First-principles data

When CaCu2SiS4 (space group I-42m) is calculated with HSE, the minimum optical phonon frequency ω_min at the Γ point (imaginary modes negative) is 70.07 cm⁻¹.